DFT results

Within r²SCAN, the Ca-Pt-In compound CaPtIn4 (space group Cmcm, #63) is found to have a cell volume per atom of 23.6 Å³ per atom.
A neutral Pt monovacancy in zirconium platinum antimonide (Zr6PtSb2) (space group P-62m, #189) was studied in r²SCAN, where its change in total cell magnetization due to one vacancy equals 0.00 μB.
Within r²SCAN, Sn2SiSe4 (space group Pnma, #62) is found to have a heat of formation of -0.45 eV atom⁻¹.
Within r²SCAN, magnesium palladium tungsten oxide (MgPdWO6) (space group P312, #149) is found to have an ε_∞ (r2SCAN) of 6.12.
Within r²SCAN, magnesium platinum boride (Mg2Pt3B) (space group P4332, #212) is found to have a heat of formation of -0.66 eV atom⁻¹.
titanium ruthenium aluminum silicide (Ti2Ru8AlSi5) (space group P4/mmm, #123) was studied in r²SCAN, where its cell volume per atom equals 12.8 Å³ per atom.
Within r²SCAN, the (112) surface plane of Mg3B2N4 (space group Ccce, #68) is found to have a surface formation energy of 0.86 J/m2.
the W-Mo-Ni-Pd compound WMo2Ni3Pd3 (space group Pmmn, #59) was studied in r²SCAN, where its bulk modulus equals 251 GPa.